crystal & symmetry & system & functional & remark & result \\
\hline
zinc-blende GaP & - & interstitial beryllium diffusion, path: the lowest for long-range travel, charge +2 & hybrid DFT (HSE06) & not checked against measurements & migration barrier 0.99 eV; migration volume (positive if pressure raises the barrier) -1.0 Å³; slope of the migration barrier with tensile biaxial strain in the (001) plane (minimum over orientations) -1 meV/%; slope of the migration barrier with tensile biaxial strain in the (001) plane (maximum over orientations) 10 meV/%; slope of the migration barrier with tensile strain under uniaxial stress along [110] (minimum over orientations) -19 meV/%; slope of the migration barrier with tensile strain under uniaxial stress along [110] (maximum over orientations) 22 meV/% \\
IrAl & Pm-3m & vacancy-assisted platinum migration, substituting for Al, as a complex with a vacant Al site & DFT (r2SCAN) & not checked against measurements; the ideal crystal is unstable in this method; an upper bound; activation energies built on it missed their lab check & migration barrier (in all three dimensions) 2.65 eV; top of the highest hop in which the guest moves (above the lowest guest-vacancy pair) 1.39 eV \\
Ti2AlN & P63/mmc & vacancy-assisted palladium migration, substituting for Al, as a complex with a vacant Al site & DFT (r2SCAN) & not checked against measurements; activation energies built on it missed their lab check & migration barrier (within the (001) plane) 0.84 eV; top of the highest hop in which the guest moves (above the lowest guest-vacancy pair) 0.76 eV \\
NbB2 & P6/mmm & interstitial aluminum diffusion & HSE06 on r2SCAN geometries & not checked against measurements; a hybrid on so coarse a k-mesh is unreliable in a metal & migration barrier (within the (001) plane) 3.46 eV \\